| crystal | case | functional | remark | result |
|---|---|---|---|---|
| the reaction CH3NH* → CH3N* + H* on Al-terminated Al3Ta(110) | - | rev-vdW-DF2 | not checked against measurements | ΔE$_{rxn}$ (species adsorbed separately) 0.35 eV |
| N on O's site in amorphous In-Zn oxide (In:Zn = 2:1) | at an O site originally bonded to In at 2.05 Å, In at 2.11 Å, In at 2.13 Å, Fermi level at the conduction band minimum, against ½N2 and ½O2 | HISS | a learned potential made the glass; not checked against measurements, and a related check on crystals missed; a single hole may be bound too weakly; one site in one model | energy of formation for charge state 0 4.53 eV |